Simulation summary

Sb-121 Mossbauer data on Au₆GaSb₂ (No. 12) was studied in DFT-r2SCAN, where its δ(Sb) relative to InSb equals -2.54 mm/s, its nuclear quadrupole coupling constant of antimony equals 4.60 mm/s, its principal EFG component V_zz at the Sb site equals -10.5 ×10²¹ V/m² and its EFG asymmetry (Sb) equals 0.14.